r2SCAN predicts that an O atom (bonded to 1 Ga and 3 Zn; 3.01 Å from the defect) at interstitial H (charge -1; as H on metal; nearest metals Zn at 1.6 Å, Zn at 1.7 Å, Zn at 2.7 Å, Zn at 2.9 Å and Zn at 3.0 Å) in amorphous Ga-Zn-O with Ga:Zn = 1:5 (remark: not checked against measurements; a learned potential made the glass; usually not the lowest form at this charge; includes a lasting rearrangement of the glass; without the cell's charged background, about 0.2 eV higher per unit of positive charge; with the core hole its sign may differ) has an O 1s binding energy shift without final-state effects, relative to the O average in the defect-free film of 0.59 eV and a ΔEB(O 1s, initial state) with respect to the same site in the defect-free cell of 0.25 eV.
r2SCAN predicts that an O atom (bonded to 1 In and 2 Ga; 3.78 Å from the defect) at interstitial H (charge +1; as a hydroxyl; nearest metals Ga at 2.2 Å, Ga at 2.4 Å, Ga at 2.7 Å, Ga at 2.7 Å and Ga at 2.8 Å) in amorphous In-Ga-O with In:Ga = 1:2 (remark: not checked against measurements; a learned potential made the glass; includes a lasting rearrangement of the glass; without the cell's charged background, about 0.2 eV higher per unit of positive charge; with the core hole its sign may differ) has an O 1s binding energy shift without final-state effects, relative to the O average in the defect-free film of 0.15 eV and a ΔEB(O 1s, initial state) with respect to the same site in the defect-free cell of -0.07 eV.
r2SCAN gives an O atom (bonded to 3 Ga; 2.57 Å from the defect) at interstitial H (charge -1; as H on metal; nearest metals Ga at 1.6 Å, Ga at 1.8 Å, Zn at 2.8 Å, Ga at 3.1 Å and In at 3.2 Å) in amorphous In-Ga-Zn oxide (In:Ga:Zn = 1:4:1) (remark: not checked against measurements; a learned potential made the glass; usually not the lowest form at this charge; without the cell's charged background, about 0.2 eV higher per unit of positive charge; with the core hole its sign may differ) an O 1s binding energy shift without final-state effects, relative to the O average in the defect-free film of -0.09 eV and a ΔEB(O 1s, initial state) with respect to the same site in the defect-free cell of -0.06 eV.
r2SCAN gives an O atom (bonded to 3 In and 1 Zn; 3.37 Å from the defect) at an O vacancy (charge +2; the missing O was bonded to 2 In and 1 Zn; nearest metals In at 2.3 Å, In at 2.5 Å, Zn at 2.8 Å, Ga at 2.9 Å and Ga at 3.0 Å) in amorphous mixed oxide of indium, gallium and zinc in the atomic proportions 2:1:3 (remark: not checked against measurements; a learned potential made the glass; without the cell's charged background, about 0.2 eV higher per unit of positive charge; with the core hole its sign may differ) an O 1s binding energy shift without final-state effects, relative to the O average in the defect-free film of 0.01 eV and a ΔEB(O 1s, initial state) with respect to the same site in the defect-free cell of 0.05 eV.
r2SCAN predicts that an O atom (bonded to 4 In; 3.36 Å from the defect) at an O vacancy (charge 0; the missing O was bonded to 3 In; nearest metals In at 1.7 Å, In at 2.3 Å, In at 2.5 Å, In at 3.0 Å and In at 3.2 Å) in amorphous In-Zn-O with In:Zn = 2:1 (remark: not checked against measurements; a learned potential made the glass; the structure isn't a minimum in HSE06; with the core hole its sign may differ) has an O 1s binding energy shift without final-state effects, relative to the O average in the defect-free film of 0.39 eV and a ΔEB(O 1s, initial state) with respect to the same site in the defect-free cell of -0.03 eV.
r2SCAN predicts that an O atom (bonded to 1 Ga and 2 Zn; 3.51 Å from the defect) at an O vacancy holding two H (charge +2; as one H on metal and a hydroxyl; the missing O was bonded to 1 Ga and 3 Zn; nearest metals Zn at 1.7 Å, Zn at 2.0 Å, Zn at 2.9 Å, Ga at 3.0 Å and Zn at 3.1 Å) in amorphous Ga-Zn-O with Ga:Zn = 1:2 (remark: not checked against measurements; a learned potential made the glass; includes a lasting rearrangement of the glass; without the cell's charged background, about 0.2 eV higher per unit of positive charge; with the core hole its sign may differ) has an O 1s binding energy shift without final-state effects, relative to the O average in the defect-free film of -0.61 eV and a ΔEB(O 1s, initial state) with respect to the same site in the defect-free cell of 0.16 eV.
r2SCAN predicts that an O atom (bonded to 2 In and 2 Zn; 2.81 Å from the defect) at an O vacancy holding one H (charge -1; as H on metal; the missing O was bonded to 2 In and 2 Zn; nearest metals Zn at 1.8 Å, In at 1.9 Å, In at 1.9 Å, Zn at 2.5 Å and Zn at 3.1 Å) in amorphous In-Ga-Zn oxide (In:Ga:Zn = 5:1:6) (remark: not checked against measurements; a learned potential made the glass; the structure isn't a minimum in HSE06; metals trap two of the electrons, and in HSE06 such forms are almost never as stable as charge +1; without the cell's charged background, about 0.2 eV higher per unit of positive charge; with the core hole its sign may differ) has an O 1s binding energy shift without final-state effects, relative to the O average in the defect-free film of 0.53 eV and a ΔEB(O 1s, initial state) with respect to the same site in the defect-free cell of -0.13 eV.
r2SCAN gives an O atom (bonded to 2 In and 1 Ga; 3.58 Å from the defect) at an O vacancy (charge +2; the missing O was bonded to 2 In and 1 Ga; nearest metals Ga at 2.1 Å, In at 2.3 Å, In at 2.4 Å, In at 3.4 Å and In at 3.6 Å) in amorphous In-Ga oxide (In:Ga = 2:1) (remark: not checked against measurements; a learned potential made the glass; without the cell's charged background, about 0.2 eV higher per unit of positive charge; with the core hole its sign may differ) an O 1s binding energy shift without final-state effects, relative to the O average in the defect-free film of 0.15 eV and a ΔEB(O 1s, initial state) with respect to the same site in the defect-free cell of 0.22 eV.